Sn2SSe2Te(110) surface [Imm2], 10.9 Å thick; HSE; electron work function 4.82 eV
Pd3Au(100) surface [I4/mmm], 9.8 Å thick; r²SCAN; electron work function 5.16 eV
TlFeSe2(100) surface [C2/m], 10.3 Å thick; GGA-PBEsol (remark: not the ground state; doubtful); electron work function 4.02 eV
Zr3ZnN [Cmcm], (110) surface, 9.5 Å film; r²SCAN; electron work function 3.23 eV
WPt3Ni(110) surface [C2/c], 8.4 Å thick; HISS; electron work function 5.17 eV
Ca3La4, slab model of the (101) surface, ~11 Å thick ({771} of the parent cubic lattice); HSE (remark: doubtful: this k-mesh is coarse for a metal); electron work function 2.89 eV
Y2ScAu2(101) surface [P4/mbm], 11.8 Å thick; GGA-PBEsol; electron work function 3.30 eV
NbMnCoGa [F-43m], (110) surface, 4.2 Å film; GGA-PBEsol; electron work function 4.38 eV
Co5NiGa6, (010) film, about 12 Å thick ({110} on the underlying cubic axes), with Ru for the outermost Co; HSE; electron work function 4.73 eV
Mg3VRh4(110) surface [P4/mmm], 8.6 Å thick; LDA; electron work function 4.35 eV
YCu4As2(100) surface [P42/mnm], 11.0 Å thick; GGA-PBEsol; electron work function 4.66 eV
LaSn, slab model of the (001) surface, ~13 Å thick, outermost La replaced by Ba; GGA-PBEsol; electron work function 2.62 eV
PtIn5(100) surface [I4/mcm], 3.5 Å thick; HISS; electron work function 4.04 eV
Nb8Ge [Fmmm], (100) surface, 9.2 Å film; GGA-PBEsol; electron work function 4.43 eV
YNi2Ge, slab model of the (10-10) surface, approximately 10 Å thick, indexed in the ordered unit cell, with Pt on the outermost Ni sites; HSE; electron work function 3.63 eV
MgCuZn2Se4(100) surface [I-42m], 8.4 Å thick; r²SCAN+D3(BJ); electron work function 3.81 eV